DFT results

Substitutional Sb on the P site in Rb2K2HgP2 (R-3m, rhombohedral) (on 1 of 8 sublattice sites) was studied in r2SCAN+D3(BJ), where its energy of substitution equals -0.1 eV.
Within PBEsol, substitutional S on the N site (site 2 of 4) in ordered Y3Sc0.5Ga0.5N4 (R-3m, rhombohedral) (on 1 of 24 sublattice sites) is found to have an energy of substitution of 0.0 eV.
Within PET-OMat-S (machine-learned potential), Mn substituting for Cu (site 1 of 4) in PdAu2Cu4Sn5 (P3m1) (1 in 12) is found to have an energy of substitution of 0.4 eV.
Within r2SCAN+D4+SOC, substitutional Te on the Se site (3-fold site) in Se2Cl (C2/m, monoclinic) (on 1 of 24 sublattice sites) (remark: doubtful: it includes the strain energy of another functional's geometry) is found to have an energy of substitution of -0.2 eV.
Ru substituting for Ir in V6IrNi (Pm-3) (1 in 4) was studied in LDA (remark: doubtful: it includes the strain energy of another functional's geometry), where its energy of substitution equals 0.9 eV.
Within PET-OMat-S (machine-learned potential), substitutional Zn on the Ge site (next to 4 Ni, 4 Pd and 1 Ti) in TiPdNi2Ge2 (P4mm, tetragonal) (on 1 of 8 sublattice sites) is found to have an energy of substitution of 0.5 eV.
Substitutional Pt on the Pd site in La2Pd2In (P4/mbm, tetragonal) (on 1 of 12 sublattice sites) was studied in PET-MAD-S 1.6 (machine-learned potential), where its energy of substitution equals -0.7 eV.
Within SevenNet-0+D3(BJ) (machine-learned potential), substitutional P on the S site (site 4 of 4) in ordered W0.75Mo0.25SSe0.5Te0.5 (P3m1, trigonal) (on 1 of 16 sublattice sites) is found to have an energy of substitution of 1.0 eV.